DFT results

orthorhombic MgSiN₂ (Pna2₁), substitutional B impurity at the Si site (BSi), 12.5% B doping by DFT-PBE → lattice parameter along the a axis 5.281 Å, cell length b 6.468 Å, c-axis length 4.987 Å, mean dopant–neighbour distance over the 4 closest atoms 1.619 Å, atomic volume change ΔΩ/Ω_0 -1.986 %
ordered Ga₀.₈Al₀.₂As₀.₈Sb₀.₂ (Cm) by MACE-MPA-0 (machine-learned potential) → lowest zone-centre optic mode frequency (negative when imaginary) 49.84 cm-1
orthorhombic BaCl2 (Pnma) by PBE+D3(BJ) (remark: doubtful: it includes the strain energy of another functional's geometry) → heat of formation -2.75 eV per atom [observed: formation enthalpy -858.6 kJ/mol]
Ni₂Cu₃ (001) (Immm), 19.0 Å thick film by DFT-PBE → work function φ 4.52 eV
CdI2-type MgCl₂, neutral Mg vacancy (VMg), (0001) biaxial strain ε = +1%, 72-atom cell, Mg-rich limit by DFT (LDA) (remark: doubtful: it includes the strain energy of another functional's geometry) → E_form 8.21 eV
SnPtSe₂S₂, two-dimensional crystal by DFT-PBEsol → E_mix (reference: SnPtSe₄ and SnPtS₄ sheets of the same type) -9.327 meV/atom
K₄ZnP₂ (11-20) (R-3m), 5.7 Å thick film by DFT-PBE → VBM depth below vacuum 2.10 eV
ordered Ba₀.₂₅Ca₀.₇₅ZrO₃ (P-42m) by SevenNet-l3i5+D3(BJ) (machine-learned potential) → heat of formation -3.26 eV per atom
AlBN₂ (P3m1), neutral B vacancy (VB), (0001)-oriented, in-plane biaxial strain of -1%, supercell size 36 atoms by DFT-PBE (remark: doubtful: the moment doesn't fit the electron count, so bands are partly filled on this k-mesh) → total magnetization of the cell 1.222 Bohr magnetons, highest spin moment of any atom 0.307 Bohr magnetons
Na3Cl2Br (C2/m) by DFT-PBEsol → cell volume per atom 23.4 Å³/atom
Li₆Cl₅Br (P2/m), substitutional Te impurity at the Cl site (TeCl) (site 2 of 3), 1 in every 10 substituted by DFT-PBEsol (remark: doubtful: the moment doesn't fit the electron count, so bands are partly filled on this k-mesh) → total magnetization of the cell 0.777 Bohr magnetons, highest spin moment of any atom 0.316 Bohr magnetons
LaScY2O6 (Cm) by DFT-PBEsol (remark: doubtful: the cell and its end members may not have kept one structure) → ΔE_mix vs. C2/m LaYO₃ and C2/m ScYO₃ 27.95 meV/atom